DFT results

| Formula | Space group | Theory | Result |
|---|---|---|---|
| Ir₃In₂Al | P4/mmm | DFT (r2SCAN) | formation energy -0.43 eV/atom |
| L12 TiNi₃ | - | DFT (LDA) | lowest optical phonon at the zone centre (negative if imaginary) 209.6 cm⁻¹ |
| EuIr₃B₂ | P6/mmm | PBEsol+SOC | magnetic moment 1.10 μB/atom |
| BeZnSi2Sb3P | P1 | LC-ωPBE | calculated band gap 5.32 eV |